DFT results

crystal & case & functional & remark & closest H···Ru contact, H of the molecule to Ru of the surface [Å] & increase in d(H-H) over its gas-phase value for the adsorbed molecule's most stretched H-H bond [%] & Bader net charge of the adsorbate [e] \\
\hline
Ru(0001) (clean surface) & H2 adsorbed on a full inhibitor layer of acetic acid (bound by AcOH → C2H3O2* + ½ H2; 7.6 per nm²), 1.57 nm² surface unit cell & r2SCAN+rVV10 & includes a rearrangement of the surface & 1.78 & 13 & 0.04 \\